Task: estimate the PBEsol on r²SCAN+rVV10 geometries result for a shorted metal-ferroelectric-metal structure of Pca2_1 ZrO2(001) with Ti-terminated TiN(111) as top and bottom electrodes (8 cation planes thick, rock-salt TiN strained to fit the film, abrupt single-domain model, polarization counted from cubic fluorite, with 1 O added for each outermost cation at its top interface, polarized toward the top interface) (remark: the same calculation in HSE06 missed its lab check).
Answer: electron barrier (interface that the polarization points away from) 0.81 eV, electron barrier (interface that the polarization points toward) 1.01 eV, hole barrier (interface that the polarization points away from) 3.08 eV and hole barrier (interface that the polarization points toward) 2.88 eV